Q: What does PET-OMat-S (machine-learned potential) give for AuCu<sub>6</sub>In<sub>2</sub> intermetallic (C2/m, #12)?
A: The formation enthalpy is 0.00 eV atom⁻¹.

Task: estimate the r²SCAN result for barium magnesium platinum germanide (BaMgPtGe<sub>2</sub>) (I-4m2, #119).
Answer: formation enthalpy -0.66 eV atom⁻¹

Task: estimate the r²SCAN-L result for Zr<sub>4</sub>PtGa intermetallic (P4/mcc, #124) (remark: doubtful: it includes the strain energy of another functional's geometry).
Answer: formation enthalpy -0.61 eV atom⁻¹

Q: What does r²SCAN give for Sc2RhGeSi (C2/m)?
A: The formation enthalpy is -1.07 eV atom⁻¹.

Task: estimate the r²SCAN+SOC result for TaH<sub>2</sub> (tantalum dihydride) (Fm-3m, #225).
Answer: formation enthalpy -0.11 eV atom⁻¹

Q: What does r²SCAN+rVV10 give for RuSe<sub>2</sub> (ruthenium diselenide) (C2/m, #12) (remark: doubtful: it includes the strain energy of another functional's geometry)?
A: The formation enthalpy is -0.40 eV atom⁻¹.
As measured, RuSe2 (Pa-3) has a formation enthalpy of -38.6 kcal/mol (298 K).

Q: What does WC give for Ta<sub>2</sub>Al intermetallic (I4/mcm, #140) (remark: doubtful: it includes the strain energy of another functional's geometry)?
A: The formation enthalpy is -0.13 eV atom⁻¹.
In experiments on Ta2Al (P42/mnm), the formation enthalpy is -34.2 kJ/mol (298 K, Knudsen effusion mass spectrometry).

Q: What does WC give for Y<sub>5</sub>LaAs<sub>3</sub>P<sub>3</sub> (Cm, #8) (remark: doubtful: it includes the strain energy of another functional's geometry)?
A: The formation enthalpy is -1.64 eV atom⁻¹.

Q: What does PBEsol+D3 give for In<sub>6</sub>GaBi intermetallic (P4/mmm, #123) (remark: doubtful: it includes the strain energy of another functional's geometry)?
A: The formation enthalpy is 0.02 eV atom⁻¹.

Task: estimate the PET-MAD-S 1.6 (machine-learned potential) result for indium gallium antimonide (InGaSb<sub>2</sub>) (Pmn2<sub>1</sub>, #31).
Answer: formation enthalpy -0.22 eV atom⁻¹

Task: estimate the TM result for Ti<sub>5</sub>PtZn<sub>2</sub> intermetallic (I4/mmm, #139) (remark: doubtful: it includes the strain energy of another functional's geometry).
Answer: formation enthalpy -0.32 eV atom⁻¹

Q: What does PBEsol give for TiV3Mo4Pd4 (I4mm)?
A: The formation enthalpy is -0.23 eV atom⁻¹.

Task: estimate the SevenNet-0 (machine-learned potential) result for vanadium iridium selenide (VIr<sub>2</sub>Se<sub>6</sub>) (C2/m, #12).
Answer: formation enthalpy -0.39 eV atom⁻¹

Task: estimate the PBEsol result for WIn<sub>2</sub>TlO<sub>3</sub>F<sub>3</sub> (R3, #146).
Answer: formation enthalpy -1.83 eV atom⁻¹

Task: estimate the PET-OMat-S (machine-learned potential) result for lanthanum cerium iron germanide (LaCe<sub>2</sub>Fe<sub>3</sub>Ge<sub>9</sub>) (Fmm2, #42).
Answer: formation enthalpy -0.52 eV atom⁻¹

Q: What does r²SCAN give for Co<sub>2</sub>B (dicobalt boride) (I4/mcm, #140)?
A: The formation enthalpy is -0.21 eV atom⁻¹.